Calculated properties

crystal  space group  case  functional  remark  E_surf [J/m²]  experimental value
ordered TiSi0.5Ge1.5 (100) surface  C2  film 6.5 angstroms in thickness  DFT-PBE  -  1.44  -
CoNiGeSi  P21/m  (001) surface, 5.9 Å film  DFT-PBE  doubtful: it includes the strain energy of another functional's geometry  1.62  -
NiAs-type PtSn (11-20) surface  P63/mmc  film 8.2 angstroms in thickness  DFT-PBEsol  -  1.25  -
intermetallic AgAl (0001) surface  R-3m  film 9.0 angstroms in thickness  DFT-r2SCAN  doubtful: it includes the strain energy of another functional's geometry  1.03  -
β-Sn (101) surface  -  film 22.7 angstroms in thickness  DFT-PBEsol  -  0.56  Sn (I41/amd): mean surface energy = 0.68 J/m² (at the melting point)
ZnSiN2 (11-20) surface  P3m1  film 6.1 angstroms in thickness  PBEsol+D3(BJ)  doubtful: it includes the strain energy of another functional's geometry  1.77  -
ordered Ga0.8Al0.2As (11-20) surface  Cm  film 6.0 angstroms in thickness  DFT-r2SCAN  -  0.79  -
RuCo3Ni2  Pmmm  (110) surface, 8.1 Å film  DFT-PBEsol  -  2.45  -
NaPF6  Fm-3m  (001) surface, 11.7 Å film  PBE+D3(BJ)  doubtful: it includes the strain energy of another functional's geometry  0.16  -
zinc-blende GaAs  F-43m  (110) surface, 22.4 Å film  optB88-vdW  doubtful: it includes the strain energy of another functional's geometry  0.73  surface energy = 0.76 J/m² ((110) face, fracture surface energy)
ordered Sc0.5Al0.5N (11-20) surface  R3m  film 11.5 angstroms in thickness  PET-OMAD-S (machine-learned potential)  -  1.45  -
WN (tungsten nitride)  P63mc  (10-10)-oriented surface, film 5.0 angstroms in thickness  DFT-r2SCAN  doubtful: the cells may differ in a second way, such as a distortion that only some of them made, so their differences needn't come from the stated change  1.13  -